First-principles data

PET-OMAD-S (machine-learned potential) gives the (0001) surface of In in P63/mmc (5.5 Å film) an E_surf of 0.4 J/m2. In experiments on In (I4/mmm), the mean surface energy is 0.63 J/m² (generally measured just below melting point). PBE0@PBE predicts that a 2D form of Si₃H (outermost H replaced by Br) has an ionisation energy of 6.0 eV.